First-principles data

r²SCAN+SOC predicts that Ca4GeBr4 in C2/m has a valence-band spin-splitting energy of 0.00 meV, a valence-band spin-splitting constant of 0.00 eV Å, a conduction band spin-splitting energy of 0.00 meV and a CB spin-splitting coefficient α of 0.00 eV Å. r²SCAN+SOC predicts that CsScSn2F8 in P-1, triclinic has a valence-band spin-splitting energy of 0.00 meV, a valence-band spin-splitting constant of 0.00 eV Å, a conduction band spin-splitting energy of 0.00 meV and a CB spin-splitting coefficient α of 0.00 eV Å. r²SCAN+SOC gives monoclinic GaTe in C2/m a valence-band spin-splitting energy of 0.00 meV, a valence-band spin-splitting constant of 0.00 eV Å, a conduction band spin-splitting energy of 0.00 meV and a CB spin-splitting coefficient α of 0.00 eV Å. r²SCAN+SOC gives V2O5 in P2_1/c, monoclinic a valence-band spin-splitting energy of 0.00 meV, a valence-band spin-splitting constant of 0.00 eV Å, a conduction band spin-splitting energy of 0.00 meV and a CB spin-splitting coefficient α of 0.00 eV Å. r²SCAN+SOC gives MgAl2O4 in Imma, orthorhombic a valence-band spin-splitting energy of 0.00 meV, a valence-band spin-splitting constant of 0.00 eV Å, a conduction band spin-splitting energy of 0.00 meV and a CB spin-splitting coefficient α of 0.00 eV Å. r²SCAN+SOC predicts that C9H10O3 in P2_1, monoclinic has a valence-band spin-splitting energy of 0.00 meV and a conduction band spin-splitting energy of 0.00 meV. r²SCAN+SOC predicts that FrNa2Be6(BO3)5 in C2 has a valence-band spin-splitting energy of 1 meV and a conduction band spin-splitting energy of 0.00 meV. r²SCAN+SOC gives ordered Cs0.5Li0.5InBr4 in R32, rhombohedral a valence-band spin-splitting energy of 45 meV, a valence-band spin-splitting constant of 0.24 eV Å and a conduction band spin-splitting energy of 0.00 meV. r²SCAN+SOC predicts that RbNbSBr4 in C2, monoclinic has a valence-band spin-splitting energy of 44 meV, a conduction band spin-splitting energy of 2 meV and a CB spin-splitting coefficient α of 0.07 eV Å. r²SCAN+SOC gives SrAl2Si2O8 in C2/c, monoclinic a valence-band spin-splitting energy of 0.00 meV, a valence-band spin-splitting constant of 0.00 eV Å, a conduction band spin-splitting energy of 0.00 meV and a CB spin-splitting coefficient α of 0.00 eV Å. r²SCAN+SOC gives AsPSe3 in Ima2 a valence-band spin-splitting energy of 22 meV and a conduction band spin-splitting energy of 2 meV. r²SCAN+SOC gives Rb2SiO3 in P21/c a valence-band spin-splitting energy of 0.00 meV, a valence-band spin-splitting constant of 0.00 eV Å, a conduction band spin-splitting energy of 0.00 meV and a CB spin-splitting coefficient α of 0.00 eV Å. r²SCAN+SOC gives CsBiMgTe3 in P21/m a valence-band spin-splitting energy of 0.00 meV, a valence-band spin-splitting constant of 0.00 eV Å, a conduction band spin-splitting energy of 0.00 meV and a CB spin-splitting coefficient α of 0.00 eV Å. r²SCAN+SOC gives RbNaSO4 in P31c, trigonal a valence-band spin-splitting energy of 0.00 meV and a conduction band spin-splitting energy of 0.00 meV. r²SCAN+SOC predicts that LiPbI3 in P2_1/m, monoclinic has a valence-band spin-splitting energy of 0.00 meV, a valence-band spin-splitting constant of 0.00 eV Å, a conduction band spin-splitting energy of 0.00 meV and a CB spin-splitting coefficient α of 0.00 eV Å. r²SCAN+SOC gives C10H12O4 in P21/c a valence-band spin-splitting energy of 0.00 meV, a valence-band spin-splitting constant of 0.00 eV Å, a conduction band spin-splitting energy of 0.00 meV and a CB spin-splitting coefficient α of 0.00 eV Å.